First-principles data

cubic barium fluoride BaF₂ [Fm3̄m], (110) surface plane, CaF2-type, 15.3 Å slab with each surface terminated by Ba and F, cut across a 2.19 Å interplanar gap, relaxed in a 1×1 surface unit cell by r2SCAN (remark: may be a surface state) → depth of the highest filled level below the vacuum level 6.71 eV
cubic Si [Fd3̄m], cleavage along a (111) plane doped with Mg at Si sites, 1.95 Mg atoms/nm² (1 per 4 primitive surface cells), charge-neutral supercell, cleaved between atomic layers 2.36 Å apart, Mg on the relaxed cleavage surface by r2SCAN (remark: may depend on the slab's thickness; may be a surface state) → depth of the highest filled level below the vacuum level (of the face with Mg) 4.33 eV
hexagonal aluminum nitride AlN [P6₃mc], brittle cleavage on a (101̄0) plane containing an interstitial helium layer, wurtzite, 1.62 He atoms/nm² (1 per 4 primitive surface cells), charge-neutral supercell, cleaved across an interlayer spacing of 1.79 Å, both faces terminated by Al and N, He at the relaxed surface after cleavage by r2SCAN (remark: may depend on the slab's thickness; may be a surface state) → depth of the highest filled level below the vacuum level (of the face with He) 5.93 eV